DFT results

| crystal | symmetry | case | theory | remark | result | observed |
|---|---|---|---|---|---|---|
| alpha-WB | I41/amd | - | DFT-PBEsol | - | intrinsic resistivity at 300 K 15.3 micro-ohm cm | WB (β, orthorhombic Bf CrB-type, Cmcm): resistivity 25 μΩ cm |
| BiNOSr$_4$ | I4mm, no. 107 | - | r²SCAN+D3(BJ) | doubtful: it includes the strain energy of another functional's geometry | heat of formation -1.34 eV/atom | - |
| Cd$_4$MgS$_2$Se$_3$ | R3m, no. 160 | -4.5% [0001] uniaxial strain | DFT (LDA) | - | V/N 25.4 A^3/atom | - |
| CuNO3 | R-3c | - | MACE-MPA-0+D3(BJ) (machine-learned potential) | - | elastic constant C$_{11}$ 89.67 GPa; elastic constant C$_{12}$ 84.69 GPa; elastic constant C$_{13}$ 44.04 GPa; elastic constant C$_{33}$ 114.4 GPa; elastic constant C$_{44}$ 7.73 GPa | - |
| AuGaHf | F-43m, no. 216 | - | LMBJ | - | conduction-band effective mass 0.42 m_e | - |
| B$_6$NP$_5$ | P3m1, no. 156 | - | r²SCAN-L | - | conduction-band effective mass 0.36 m_e | - |
| B1 CZr | - | +2% [111] uniaxial strain | HSEsol | - | electronic density of states near the Fermi level (within about 0.2 eV) 0.106 states/eV per atom; E$_{strain}$ 6.953 meV per atom; σ$_{uniaxial}$ (tensile > 0) 8.659 GPa | - |
| BaCoCuP$_2$ | I-4m2, no. 119 | - | vdW-DF2 | - | electronic density of states near the Fermi level (within about 0.2 eV) 0.872 states/eV per atom | - |